First-principles data

BaIr₂ (P4₃32, no. 212); PBEsol; DOS within ~0.4 eV of EF: 0.608 states/eV per atom
Pd₆Ag₂Cu₃ (R3̄m, no. 166); PBEsol; DOS within ~0.4 eV of EF: 0.769 states/eV per atom
Ba₄IrCuZn₂ (P6̄m2, no. 187), neutral Cu vacancy (V_Cu), 32-atom cell; HSE06; DOS within ~0.4 eV of EF: 0.650 states/eV per atom
Ag₆InSn (P6̄m2, no. 187), Ga atom occupying a Sn lattice site (Ga_Sn), 1 in 6; r2SCAN; DOS within ~0.4 eV of EF: 0.278 states/eV per atom
La₄Ge₃ (I4̄3d, no. 220); HSE06 (remark: doubtful); DOS within ~0.4 eV of EF: 0.306 states/eV per atom
LaAu₂Ge₂ (I4/mmm, no. 139), Zn atom occupying an Au lattice site (Zn_Au), 1 in 10; vdW-DF2; DOS within ~0.4 eV of EF: 0.309 states/eV per atom
Ti₃FeAl₃Si₂ (P6̄2m, no. 189), vanadium atom occupying a Ti lattice site, 11.1% V; LDA; DOS within ~0.4 eV of EF: 0.780 states/eV per atom
Ta3ZnC2 (P63/mmc), Zr substituting for Ta (6-fold site), 1 in 24; LDA (VWN); DOS within ~0.4 eV of EF: 0.395 states/eV per atom
TaIrCoAl (P4mm, no. 99), neutral antisite Co on the Ta sublattice (Co_Ta), 32-atom cell; r2SCAN+rVV10; DOS within ~0.4 eV of EF: 0.566 states/eV per atom
alpha′-Ag3In (Pm-3m), Bi substituting for Ag, 1 in 24; HSE06 (remark: doubtful); DOS within ~0.4 eV of EF: 0.262 states/eV per atom
Rb₂Sc₂Bi₂Se (I4/mmm, no. 139), neutral O interstitial (Oᵢ), 35-atom cell; r2SCAN+rVV10; DOS within ~0.4 eV of EF: 0.181 states/eV per atom
La₂BiTe (R3̄m, no. 166), Se atom occupying a Te lattice site (Se_Te), 1 in 7; r2SCAN+SOC; DOS within ~0.4 eV of EF: 0.474 states/eV per atom